Calculated properties

According to HSE06, a near-interfacial (V_O + N) defect in the a-Al₂O₃/bixbyite In₂O₃(001) heterostructure (1.2 Å deep in a-Al₂O₃, measured from interface 1) (remark: one site in one model; the passivant doesn't stay bonded at the defect) has a net spin moment of the cell at charge +5 of 0.00 μ_B, a nearest-neighbour distance of the N atom (N–O), q = +5 of 1.190 Å and an atomic charge of N in the intrinsic atomic orbital basis, charge state +5 of 0.36 e.
According to HSE06, a niobium atom occupying a hafnium lattice site paired with the oxygen vacancy in m-hafnium oxide (charge -1, spin 1, on the O site with 4 Hf at a mean 2.20 Å, about C1 symmetry, nucleus: Hf with 7 O at 2.04 to 2.28 Å, 3.32 Å from the atom with the most spin) (remark: hardly checked against measurements for such a metal; the isotropic part lacks core polarization) has a ¹⁷⁷Hf Fermi contact hyperfine interaction of 5.12 MHz and a ¹⁷⁷Hf anisotropic hyperfine parameter b (A∥ = a + 2b) of -0.19 MHz.
According to r2SCAN on r2SCAN+rVV10 geometries, the reaction As-Se + HF → As-F + H-Se of one molecule with one As-Se bond in non-crystalline As₂Se₃ (scission of one 2.43 Å bond chosen for its low-energy product, with 3 Se around the attacked arsenic and 2 As subtending 88° at the leaving selenium) (remark: the same calculation in r2SCAN+rVV10 missed its lab check on reaction energies; a learned potential made the glass) has a net reaction energy E_rxn (reference: molecule in vacuum and empty glass matrix, negative values favorable) of 0.16 eV.
At the rev-vdW-DF2 level, the band of the rock of CH3 bonded to Si (the higher in wavenumber of 2 such; 2 modes per cell) at the reacting site after the step N-H* + SiMe3(NMe2) → N-SiMe2(NMe2)* + CH4 on β-Si3N4(0001) with 6.0 NH2 and 6.0 NH per nm² (1.5 nm² cell) (remark: not checked against measurements; the product may have lower forms) shows an IR band intensity per simulation cell (electric field along the surface normal) of 29 km/mol.
According to RPBE//rev-vdW-DF2, the reaction MoO2I2* → MoOI2* + O* on Mo(110) precovered with 3.6 C2H5 per nm² (1.12 nm² cell) (remark: the layer rearranges into a higher form than its reference, and a lower one may exist) has an activation energy (Ea) relative to the adsorbed reactant state of 0.58 eV, an ETS − E(gas-phase reactant) of -1.97 eV and a transition-state energy relative to that on the clean surface, both referenced to the gas phase of 1.67 eV.
At the PBEsol level, a single C adatom on bare InP(110) (remark: the same calculation in r2SCAN+rVV10 missed its lab check on barriers; the adatom is metastable, as it's lower once it enters or rearranges the surface; it may sink or react before it hops; the saddle lies beneath the surface) shows a second-lowest directional hopping barrier for surface diffusion of 1.476 eV.
At the HSE06 level, a tin atom occupying a titanium lattice site in anatase titanium dioxide in #141 (N↑ − N↓ equivalent to 1 μB at q = +1 and 0 μB at q = 0) (remark: the host itself traps this carrier about as well) shows a (+1/0) defect level above the top of the valence band of 0.62 eV and a donor ionization energy (+1/0) of 3.06 eV.
According to HSE06, C on Al's site next to Zn on Al's site in alpha-Al2O3 in R-3c (charge +3, spin 3/2, about C3 symmetry, nucleus: O with 4 Al at 1.83 to 2.04 Å, 2.72 Å from the atom with the most spin, mean of 3 alike) (remark: a state with opposed spins is lower; the ground state is unsure) has a local p-channel spin population (PAW-sphere projection) of 0.023 electrons.
According to optB88-vdW//rev-vdW-DF2, the reaction Pt(CH2CHCH2)2* → Pt(CH2CHCH2)* + CH2CHCH2* on Si-terminated PtSi(011) (axes b < a < c) precovered with 3.8 CH3 per nm² (1.58 nm² cell) (remark: the same calculation in rev-vdW-DF2 missed its lab check on clean surfaces' barriers; the layer rearranges into a higher form than its reference, and a lower one may exist; only an estimate, as no saddle converged) has an activation energy (Ea) relative to the adsorbed reactant state of 0.31 eV, an ETS − E(gas-phase reactant) of -2.04 eV and a transition-state energy relative to that on the clean surface, both referenced to the gas phase of 1.38 eV.
At the TASK level, Si on Hf's site near the interface of monoclinic HfO2(001) on amorphous SiO2 (d = 0.4 Å from interface 2 into the monoclinic HfO₂ layer, site with 7 O nearest neighbours) (remark: one site in one model; shallow levels aren't counted; includes a wider rearrangement of the stack) shows a lowest-formation-energy charge state at the VBM of monoclinic HfO₂ of 2 e and a most stable charge state with the Fermi level at the conduction-band minimum of monoclinic HfO₂ of -2 e.
According to ωB97X-D3(BJ), the vapor-phase protolysis WOF₄ + (CH₃)₃CNH₂ -> WO((CH₃)₃CNH)F₃ + HF has a ΔrS(298 K, 1 bar) of -26.6 J/(mol K) and a zero-point energy difference (products minus reactants) of -8.4 kJ/mol.
At the transition-state theory with Eckart tunneling on PBE0-D3(BJ)//ωB97X-D3(BJ) level, the gas-phase reaction HfCp2Cl2 + cyclo[CH2SiH2CH2SiH2] → Hf(CH2SiH2CH2SiH2Cl)Cp2Cl (second reactant: a molecular model of a carbosilane ring of two Si; surface modeled: a low-k organosilicate) (remark: not checked against measurements; another of the model's groups binds in the highest saddle, which may lie too low) shows a log₁₀[k∞(100 °C)/(cm³ molec⁻¹ s⁻¹)] of -33.6, a log₁₀[k∞(200 °C)/(cm³ molec⁻¹ s⁻¹)] of -29.9, a log₁₀[k∞(300 °C)/(cm³ molec⁻¹ s⁻¹)] of -27.5 and a log₁₀[k∞(400 °C)/(cm³ molec⁻¹ s⁻¹)] of -25.8.
At the r2SCAN+rVV10 level, a bilayer of BiTeCl (Cl-Bi-Te from the bottom) on BiTeCl (Te-Bi-Cl from the bottom) with its upper layer shifted 5/12 of the cell's long diagonal from AbC CaB stacking (sites lettered from the bottom, anions upper-case, AbC AbC at 1/3) (remark: not checked against measurements) shows a total energy referenced to the AbC AbC stacking order of 11.95 meV per unit cell and an interlayer spacing d (between the facing atomic planes) of 2.823 Å.
At the HSE06 level, a regular Ga-O bond near the interface of SiO2 on the polar faces of GaN (0.0 Å into the GaN from interface 1, the Ga face, (0001), of GaN against SiO2, total charge 0, reaction: among the atoms of Ga-O + HF, a step that breaks Ga-O, Ga-F and O-H and forms Ga-F, Ga-O and O-H) (remark: one path at one site in one model; not checked against measurements) shows a total-energy change from initial to final state of -0.65 eV.
According to r2SCAN, an O atom (bonded to 2 In and 2 Zn; 3.39 Å from the defect) at an O vacancy with one H 3.1 Å away (charge -1; as H on metal; the missing O was bonded to 1 In, 2 Ga and 1 Zn; the metals nearest to the vacant site are Zn at 1.6 Å, In at 2.0 Å, Ga at 2.3 Å, In at 3.2 Å and Ga at 3.4 Å) in a-InGaZnO₄ at a low density of 5.24 g/cm³ (remark: not checked against measurements; a learned potential made the glass; it may ionize in a larger cell; metals trap two of the electrons, and in HSE06 such forms are almost never as stable as charge +1; without the cell's charged background, about 0.2 eV higher per unit of positive charge; with the core hole its sign may differ) has an initial-state chemical shift of the O 1s binding energy from its mean in the defect-free film of -0.39 eV and an O 1s binding energy shift without final-state effects, relative to the same atom in the absence of the defect of -0.09 eV.
At the LC-ωPBE-D3(BJ)/SMD//B3LYP-D4 level, the aqueous cleavage of the Ti-N bond of Ti(NH2)3-NHTi(NH2)3 (a cluster model of a nitrogen-rich nitride of Ti) by OH⁻ (3 further explicit waters, etchant at 1 mol/L, hydrolysis) (remark: this method missed its lab check; the change with temperature is unreliable; the metal has fewer neighbors than in many solids, so may react far more easily than its film; the metal may hold too few waters; ωB97M-V's barriers on metals are below measured ones; forms with a further bridge, which can be much lower, were left out) shows a log10 of the reaction rate per bond in 1/s from the Eyring equation at 80 °C with 1 M etchant of 8.1.
According to HSE06, an O vacancy near the interface of SiO2 on Si0.75Ge0.25(110) strained to Si (0.3 Å into the amorphous SiO2 from interface 1, at a site bonded to 2 Si) (remark: one site in one model; one charge is only metastable; includes a wider rearrangement of the stack; this method missed its lab check) has a defect level above the Si₀.₇₅Ge₀.₂₅ VBM for a change of charge from -1 to -2 with atoms frozen in the initial-state geometry of 1.25 eV, a reorganization energy in the final charge state, q = -1 → -2 of 0.28 eV, a defect level above the Si₀.₇₅Ge₀.₂₅ VBM for a change of charge from -2 to -1 with atoms frozen in the initial-state geometry of 0.57 eV, a reorganization energy in the final charge state, q = -2 → -1 of 0.39 eV and a mass-weighted distortion ΔQ (-1/-2) of 3.0 amu^½ Å.
According to rev-vdW-DF2, the band of the Zr-O stretch of OH bonded to Zr (one mode per cell) at the reacting site after the step Zr-O-H* + Hf(NMe2)4 → Zr-O-Hf(NMe2)3* + HNMe2 (earlier: ZrCl4 binds at O-H and loses Cl as HCl, then H2O replaces the grafted group's Cl with OH, releasing HCl (three times)) on alpha-cristobalite SiO₂ (101) surface carrying 4.9 × 10¹⁴ single silanols/cm² (computational cell 1.6 nm² in area) (remark: not checked against measurements; the product may have lower forms; less sure, as it couples to atoms that were held) has an IR band intensity per simulation cell (electric field along the surface normal) of 0.4 km/mol.
At the r2SCAN level, Pt segregant at the Ta-terminated Cu(111)/WC-type TaN(0001) coincidence interface (0.66 nm² of interface per solute atom, surface cell ratio 4:3, relative rotation 30°, residual TaN strain -0.6% / -0.6%) (remark: this method missed its lab check; an idealized interface, with no sites tried inside the TaN; the host has moments that may be an artifact; the conductor would break within itself first) shows a Rice-Wang ΔW_sep per solute, solute retained on the cleaved TaN surface (< 0 embrittling) of -0.58 eV and a solute-induced change in the work of separation per unit area, with the solute left on the TaN fracture surface of -0.14 J/m².
At the r2SCAN molecular dynamics level, the recoil ejection of Br from the surface of bare p(2×2) buckled-dimer (100) surface of silicon modified by adding 6.8 HBr per square nanometer (kick along the outward normal to the Br atom, which has 1 Br-Si bond to the surface and is outermost, 1.18 nm² cell at 0 K, one trajectory after a recoil of 4.076 eV, the departing fragment being the kicked atoms with any ligands that hung on them, less any that have broken away) (remark: may be off, as the trajectory didn't conserve energy well) shows a KE_⊥ of the departing fragment at 18.39 fs of 3.46 eV, a KE_⊥ of the departing fragment at 35.99 fs of 2.51 eV, a KE_⊥ of the departing fragment at 57.99 fs of 1.49 eV, a KE_⊥ of the departing fragment at 88.79 fs of 0.95 eV, a KE_⊥ of the departing fragment at 126.19 fs of 0.41 eV and a KE_⊥ of the departing fragment at 394.59 fs of 0.04 eV.
According to a mean-field microkinetic model on rev-vdW-DF2 (worse than guessing on published processes), thermal atomic layer deposition of Cu on Cu(111) using Cu(hfac)2 followed by Al(CH₃)₃ (doses: 10 Pa for 2 s then 100 Pa for 10 s, with 5 s purges, hfac: hexafluoroacetylacetonate) (remark: this model missed its lab check; the precursor already loosens a ligand as it lands; the model has no sink for the precursor's carbon, so any that stays limits growth; self-limited growth, with solid C favoured) has a net Cu loading per cycle at T = 300 °C of 1.3 atoms/nm².
At the rev-vdW-DF2 level, the reaction Ni(iPr-amd)2* + H* → Ni(iPr-amd)* + HiPr-amd* on Si-terminated NiSi2(111) (HiPr-amd: N,N'-diisopropylacetamidine, iPr-amd: N,N'-diisopropylacetamidinate) (remark: this method missed its lab check; the path may rise further; only an estimate, as no saddle converged) shows an activation energy Ea (reference: reactants adsorbed separately) of 1.75 eV.
According to LC-ωPBE-D3(BJ)/SMD//B3LYP-D4, the wet-etch step in which aqueous HF₂⁻ breaks the Ga-O bond of the Ga₂O₃ cluster model Ga(OH)₂(H₂O)-OGa(OH)₂(H₂O) (3 additional explicit waters, etchant concentration 1 mol/L, via initial coordination of the entering group to the metal) (remark: this method missed its lab check; includes the metal's uptake of water; the metal may hold too few waters; forms with a further bridge, which can be much lower, were left out) has a free energy of the pre-reaction complex with respect to the isolated reactants at 25 °C of 7.0 kJ/mol, an activation free energy from the separated reactants to the first transition state (Ga–F bond formation) at 25 °C of 16.4 kJ/mol and a Gibbs energy change at 25 °C from the separated reactants to the first intermediate (bond uncleaved, metal bearing a new group other than water) of -12.2 kJ/mol.
According to PBEsol on r2SCAN+rVV10 geometries, a slab model of the orthorhombic Pca21 Hf₀.₅Zr₀.₅O₂ (011) surface (free-standing, 8 cation layers) (polar axis along c, alternating Hf and Zr planes, clean surfaces) (remark: not checked against measurements; includes the effect of the field from its faces' net charge; it may have no barrier to the lower form; only metastable) has a surface excess energy per unit area relative to the parent crystal, averaged over both sides of 1.652 J/m² and an energy with respect to the bulk monoclinic (P21/c) phase of 538.3 meV per cation.
According to ωB97M-V/SMD//B3LYP-D4, Sc–O bond cleavage in ScF₂(H₂O)-OSc(OH)₂(H₂O) (a cluster model of Sc₂O₃) by H₃PO₄ in aqueous solution (3 additional explicit water molecules, 1 M etchant, alternative to the lowest pathway found, incoming group binds to the metal first) (remark: this method missed its lab check; the metal has fewer neighbors than in many solids, so may react far more easily than its film; the metal may hold too few waters; ωB97M-V's barriers on metals are below measured ones; forms with a further bridge, which can be much lower, were left out) has a maximum Gibbs energy rise from the reactants or any minimum to a later transition state at 25 °C of 52.1 kJ/mol.
According to RPBE on rescaled r2SCAN geometries, a freestanding (110) thin film (t = 1.46 nm) of cubic OsSi (osmium monosilicide) in #221 (7-atomic-layer film with current flowing along [001] at 300 K) (remark: not checked against measurements) has a ballistic-limit G/W (chemical potential shift Δμ = -0.2 eV) of 13.5 G₀/nm, a ballistic-limit G/W (chemical potential shift Δμ = -0.1 eV) of 12.4 G₀/nm, a ballistic-limit G/W (chemical potential shift Δμ = +0.1 eV) of 11.0 G₀/nm and a ballistic-limit G/W (chemical potential shift Δμ = +0.2 eV) of 11.3 G₀/nm.
According to rev-vdW-DF2//r2SCAN+rVV10, the reaction Al* + 3 F* + 3 HNMe2(g) → Al vacancy + Al(NMe2)3(g) + 3 HF(g) at a top Al atom (originally bonded to 6 F) on α-AlF3(01-12) at its sixfold site (1.92 nm² cell) (remark: r2SCAN+rVV10 missed its lab check on which materials etch) has a ΔE_rxn per atom removed (overall reaction) of 7.83 eV.
According to r2SCAN+rVV10, a wurtzite AlN(0001) capacitor with short-circuited V(111) electrodes (single-domain slab with 8 cation planes, bcc vanadium strained to fit it, atomically abrupt interfaces) (remark: not checked against measurements; an electrode reconstructed) has an out-of-plane electric field E_film (negative if opposed to the polarization P) of -1.4 MV/cm.
According to PBEsol, Sc,H-codoped polar orthorhombic Hf₀.₅Zr₀.₅O₂ (Pca2₁) with Sc on 3.12% of cation sites and H on 1.56% of anion sites (zero external stress, random alloy modelled by one Zr₁₆Hf₁₅ScO₆₃H SQS) (remark: not checked against measurements) has a one third of the trace of the optical dielectric tensor of 5.34.
At the r2SCAN-D4//ωB97X-D3(BJ) level, the gas-phase addition Mo((CH3)3CN)2Cl2 + BH3 → MoH(BH2NC(CH3)3)((CH3)3CN)Cl2 (remark: not checked against measurements) shows an enthalpy change at 298 K from the separated reactants to the singlet activated complex of step 2 of 2 of -92.7 kJ/mol.
According to rev-vdW-DF2, CH₃C(O)₂CHCO/Rh(100) has a net charge of the adsorbed species by Bader analysis of -1.34 e, an adsorbate-induced work function change, one adsorbate per 1.16 nm² of -0.30 eV and a largest harmonic frequency of the adsorbed species of 3041 cm-1.
According to PBEsol ΔSCF on r2SCAN geometries, F on O's site next to Y on Zr's site in monoclinic ZrO2 in P21/c (charge 0, on the O site with 3 Zr at 2.05 to 2.16 Å, atom: Y with 6 O at 2.16 to 2.34 Å and 1 F at 2.24 Å, part of the defect) (remark: such values missed their lab check, which had only other elements) has a ΔEB(Y 3d) relative to Y_Zr (q = -1) of 0.47 eV.